Computed values

Ti [P63/mmc], Os on Ti's site at the I2 stacking fault on (0001)
functional: r²SCAN
remark: this method probably overstates the magnetism
d_min(Os–X) at the site nearest the fault plane, X = any neighboring atom: 2.654 angstrom
shortest interatomic distance to Os at a site far from the fault: 2.586 angstrom
relaxation volume far from the fault: -4.9 Å^3